Calculated properties

Task: estimate the r²SCAN result for the PrSn2 (010) surface (space group Cmmm) (top layer Sn, then Pr).
Answer: surface energy 0.80 J/m2

Q: What does r²SCAN give for the Ti3TaN4 (210) surface (space group Pm-3m) (top layer Ti2N2, then TiTaN2 and, on the other side, top layer TiTaN2, then Ti2N2)?
A: The mean surface energy is 2.23 J/m² and the mean tensile surface stress averaged over directions is 1.8 N/m.

Task: estimate the r2SCAN with HSE06 band edges result for a substitutional Ni impurity at the Mg site in MgCuAs (space group P4/nmm) (growth conditions giving the lowest defect formation energy).
Answer: formation energy with Fermi level in mid gap 1.37 eV

Task: estimate the r²SCAN result for the (10-11) facet of SrRuO3 (SRO) (space group R-3c) (top layer half a plane of Ru, then O).
Answer: outer atoms move out from slab middle (Ru) -0.68 Å

Q: What does r²SCAN give for the SrAg2Al5 (011) surface (space group Immm) (top layer half a plane of Sr, then Al)?
A: The tensile surface stress averaged over directions is 1.1 N/m.

Task: estimate the r²SCAN result for a dilute Mn solute in MoRu3 (space group P-6m2) (remark: it replaces Mo).
Answer: heat of solution at saturation 0.03 eV, change of volume -2.6 Å³ per solute atom and solute moment 3.1 μB

Task: estimate the r2SCAN+rVV10 with HSE06 band edges result for a substitutional O impurity at the As site in Ca3In2As4 (space group Pnnm) (Wyckoff site 4g, x = 0.26, y = 0.57, z = 0).
Answer: transition level above valence band (+1/0) 0.47 eV, transition level below conduction band (+1/0) 0.41 eV, transition level above valence band (0/-1) 0.49 eV and transition level below conduction band (0/-1) 0.39 eV

Q: What does r2SCAN+rVV10 with HSE06 band edges give for Bi vacancy in CaMg2Bi2 (space group P-3m1)?
A: The unpaired electrons (charge +1) is 0.00, the unpaired electrons (charge 0) is 1 and the unpaired electrons (charge -1) is 0.00.

Task: estimate the DD-RSH-CAM result for a Se-site vacancy in Ge4Se3S (space group Pmn21) (4b (0.25, 0.27, 0.95)) (remark: further charges may be stable; By its imaginary polar vibration the perfect crystal would distort at 0 K, and these numbers are for the undistorted form).
Answer: transition level above valence band (+2/0) 0.37 eV and transition level below conduction band (+2/0) 0.65 eV

Task: estimate the HSE06 result for the BeGeAs2 (101) surface (space group I-42d) (top layer half a plane of As, then Be, from the bulk band edges).
Answer: electron affinity 3.59 eV

Q: What does r²SCAN give for the Ca3Au3In (100) surface (space group Pnma) (top layer Ca, then Ca and Au)?
A: The work function is 2.61 eV.

Task: estimate the r2SCAN with HSE06 band edges result for N on the Ge site in cubic spinel germanium(IV) nitride (8a site at x = 0.12, y = 0.12, z = 0.12, in equilibrium with the competing phases the host would decompose into) (remark: further charges may be stable).
Answer: formation energy with Fermi level in mid gap 7.11 eV

Task: estimate the HSE06 result for the (10-4) surface of Ge7Si9 (space group P1) (ending in Ge4Si4 over Ge3Si5, from the bulk band edges).
Answer: ionization energy 5.02 eV

Task: estimate the r²SCAN result for the HfZrAu2Ga2 (10-11) surface (space group P-6m2) (top layer Au, then Zr).
Answer: work function 4.16 eV

Q: What does HSE06 give for the GdZnAsO (102) surface (space group P4/nmm) (top layer ZnO, then As, from the bulk band edges)?
A: The electron affinity is 2.54 eV.

Task: estimate the HSE06 result for a substitutional Ba impurity at the Au site in La3Au3Bi4 (space group I-43d).
Answer: transition level above valence band (+1/0) 0.77 eV and transition level below conduction band (+1/0) 0.00 eV